At the HSE06 level, Pt_Zn in wurtzite ZnO (charge +2, spin 1, about C3v symmetry, nucleus: Zn with 4 O at 1.94 to 2.02 Å, 3.36 Å from the atom with the most spin, mean of 6 alike) (remark: the ground state is unsure; the isotropic part lacks core polarization) shows an isotropic hyperfine coupling constant of ⁶⁷Zn of -1.25 MHz and a Zn-67 anisotropic HFCC A_dip (A∥ = A_iso + 2A_dip) of 0.62 MHz.